Simulation summary

Task: estimate the WC result for Zr2NbRh2 [Immm].
Answer: density of electronic states g(E) within roughly 0.2 eV on either side of the Fermi level 0.939 states/eV per atom

Task: estimate the LDA (VWN) result for Hf4C2TeSe [P-6m2].
Answer: density of electronic states g(E) within roughly 0.2 eV on either side of the Fermi level 0.199 states/eV per atom

Task: estimate the HSE06 result for intermetallic PuRhAl [P-62m, #189] (remark: not the ground state; doubtful: it relaxed to a cell whose proportions differ from the given one's by over 8%).
Answer: density of electronic states g(E) within roughly 0.2 eV on either side of the Fermi level 0.590 states/eV per atom, spin polarisation in the vicinity of the Fermi level 12.24 % and highest spin magnetic moment among all atomic sites 4.828 μ_B

Task: estimate the revTPSS result for intermetallic Pd2Au3NiIn3 [P-62m, #189] (at 5 GPa).
Answer: density of electronic states g(E) within roughly 0.2 eV on either side of the Fermi level 0.381 states/eV per atom